At the PBEsol ΔSCF on r2SCAN+rVV10 geometries level, an F atom (bonded to 2 Zn of the surface) of the adsorbed product of the step WF5* → WF4* + F* (earlier: WF6 dissociates at its bond to F) on bare wurtzite ZnO(10-10) (coverage 0.75 per nm²) (remark: its lab check passed, but had no case like this; the product may have lower forms) shows a BE(F 1s) relative to E_vac of the surface prior to adsorption (single-line experimental calibration) of 688.93 eV.
According to PBEsol ΔSCF on r2SCAN+rVV10 geometries, an F atom (bonded to Mo; F-Mo 1.83 Å; one of 2 alike) of intact adsorbed MoF6 on TiO2(001) (anatase, hydroxylated, terminal OH at 4.7 nm⁻²) (adsorbed at an areal density of 0.78/nm²) (remark: its lab check passed, but had no case like this; the real surface's full reconstruction is left out; at best metastable, as a reacted form is lower) has a BE(F 1s) relative to E_vac of the surface prior to adsorption (single-line experimental calibration) of 690.93 eV.
At the r2SCAN ΔSCF on r2SCAN+rVV10 geometries level, an F atom (bonded to C) of intact adsorbed CF on bare C54-TiSi2(001) (coverage 0.64 per nm²) (remark: its lab check passed, but had no case like this; the thin slab distorts; the surface is metastable, as it has a lower form; at best metastable, as a reacted form is lower) shows an E_B(F 1s) (E_F = 0, calibrated to one experimental line) of 685.48 eV.
At the PBEsol ΔSCF on r2SCAN geometries level, an added F atom (bonded to 3 Ti at 2.04 to 2.47 Å and 1 Hf at 2.69 Å; 0.6 Å outside the electrode's outer plane) at interstitial F (0.6 Å outside the electrode's outer plane) in a stack of monoclinic HfO2(010) between TiN(001) electrodes with 7.5 more O per nm² (remark: atoms' shifts narrowly missed their lab check; one small model of the interface; includes a wider rearrangement of the stack; atoms move off their sites; the oxide's binding energies are probably too high) shows a F 1s core-electron binding energy (CEBE) from the Fermi level, with one-line calibration to experiment of 684.96 eV.